compound & space group & case & functional & remark & surface energy per unit area [J m⁻²] \\
\hline
TiNb$_{2}$Mo$_{3}$ & Amm2 & (0 1 0) surface plane, 9.1 Å thick film & hybrid DFT (HSE06) & doubtful: it includes the strain energy of another functional's geometry & 2.6 \\
ordered CsYS$_{1.5}$Te$_{0.5}$ & P3m1 & (11$\bar{2}$0) surface plane, 8.3 Å thick film & r²SCAN+D3(BJ) & doubtful: it includes the strain energy of another functional's geometry & 0.6 \\
TiVO$_{4}$ & Imm2 & (0 1 0) surface plane, 3.8 Å thick film & LDA+U & doubtful: it includes the strain energy of another functional's geometry & 0.8 \\
Ba$_{6}$Pd$_{2}$Zn & P$\bar{3}$1m & (11$\bar{2}$0) surface plane, 3.9 Å thick film & MACE-MPA-0 (machine-learned potential) & - & 0.3 \\
MgGa2 & I4/mmm & (110) surface, 4.3 Å film & DFT-PBEsol & - & 0.7 \\
Pd$_{2}$Ni$_{6}$N & Fm$\bar{3}$m & (1 1 1) surface plane, 16.9 Å thick film & BLYP & doubtful: it includes the strain energy of another functional's geometry & 1.3 \\
Au$_{3}$Ag$_{2}$In$_{2}$ & P$\bar{1}$ & (0 0 1) surface plane, 19.8 Å thick film & MS-B86bl & doubtful: it includes the strain energy of another functional's geometry & 0.7 \\
Sc$_{4}$IrCu$_{2}$Zn & R$\bar{3}$m & (10$\bar{1}$0) surface plane, 6.6 Å thick film & rev-vdW-DF2 & doubtful: it includes the strain energy of another functional's geometry & 1.7 \\
MnP-type FeAs & Pnma & (0 0 1) surface plane, 11.8 Å thick film & DFT (r2SCAN) & not the ground state; doubtful: it includes the strain energy of another functional's geometry & 1.0 \\
Pb$_{5}$CdS$_{6}$ & C2/m & (0 1 0) surface plane, 12.3 Å thick film & DFT (r2SCAN) & - & 0.3 \\
Pt4Pd5Ge4 & I4/m & (101) surface, 7.4 Å film & DFT (r2SCAN) & - & 1.1 \\
CrCo$_{4}$ & I4/m & (0 0 1) surface plane, 3.4 Å thick film & PET-OMat-S (machine-learned potential) & - & 2.7 \\
Y$_{3}$As$_{2}$Bi & P$\bar{3}$m1 & (10$\bar{1}$0) surface plane, 10.7 Å thick film & DFT-PBEsol & - & 1.6 \\
BaGaAlTe$_{4}$ & P4/nbm & (1 0 0) surface plane, 4.2 Å thick film & BEEF-vdW & - & 0.2 \\
LiFeAl$_{2}$O$_{6}$ & C2/m & (0 1 0) surface plane, 16.8 Å thick film & HISS & not the ground state; doubtful: it includes the strain energy of another functional's geometry & 1.5 \\
AgGaTe$_{2}$ & R3m & (11$\bar{2}$0) surface plane, 4.4 Å thick film & DFT-PBEsol & - & 0.2 \\
SrRuGe$_{3}$ & P6$_{3}$/mmc & (11$\bar{2}$0) surface plane, 6.1 Å thick film & PET-OMat-S (machine-learned potential) & - & 0.7 \\
Mg$_{3}$La & P6$_{3}$/mmc & (0001) surface plane, 5.2 Å thick film & hybrid DFT (HSE06) & doubtful: it includes the strain energy of another functional's geometry & 0.8 \\
Zr$_{3}$CuAl$_{3}$Si$_{2}$ & P$\bar{6}$2m & (10$\bar{1}$0) surface plane, 5.8 Å thick film & optB88-vdW & doubtful: it includes the strain energy of another functional's geometry & 1.9 \\
BaScAuSe$_{3}$ & P2$_{1}$/m & (0 1 0) surface plane, 10.2 Å thick film & DFT (r2SCAN) & - & 0.5 \\
Ag$_{2}$Al & P4/nmm & (1 0 1) surface plane, 11.1 Å thick film & AM05 & doubtful: it includes the strain energy of another functional's geometry & 1.2 \\
Zr$_{2}$Al$_{3}$ & P4/m & (1 1 0) surface plane, 14.0 Å thick film & HSE12s & doubtful: it includes the strain energy of another functional's geometry & 2.3 \\
BaPtZnIn & R3m & (11$\bar{2}$0) surface plane, 9.0 Å thick film & DFT-PBEsol & - & 0.8 \\
Fe3Ni & Immm & (100) surface, 8.6 Å film & mBEEF & doubtful: it includes the strain energy of another functional's geometry & 2.2 \\
Hf6GaBi2 & P-62m & (10-10) surface, 19.7 Å film & r²SCAN+SOC & doubtful: it includes the strain energy of another functional's geometry & 1.4 \\
Hf$_{3}$Au$_{5}$ & P4/mmm & (1 1 0) surface plane, 7.4 Å thick film & hybrid DFT (HSE06) & doubtful: it includes the strain energy of another functional's geometry & 1.4 \\
Pd$_{5}$Te$_{2}$ & C2/m & (0 0 1) surface plane, 11.8 Å thick film & hybrid DFT (HSE06) & doubtful: it includes the strain energy of another functional's geometry & 0.7 \\
CaNbB$_{4}$ & P6/mmm & (11$\bar{2}$0) surface plane, 7.7 Å thick film & DFT (r2SCAN) & - & 2.5 \\
ordered Mg$_{2}$Si$_{0.25}$Sn$_{0.75}$ & Pm$\bar{3}$m & (1 1 1) surface plane, 3.8 Å thick film & r²SCAN+D3(BJ)-ATM+SOC & - & 0.7 \\
Pd3Zn2Al2 & R-3m & (0001) surface, 20.4 Å film & DFT (r2SCAN) & - & 1.2 \\
Sc$_{3}$BiS$_{6}$ & P2$_{1}$/m & (0 1 0) surface plane, 3.8 Å thick film & PET-MAD-S 1.6 (machine-learned potential) & - & 0.4 \\
Mn$_{3}$Co & P4/mmm & (1 1 0) surface plane, 7.9 Å thick film & SevenNet-l3i5 (machine-learned potential) & - & 1.9 \\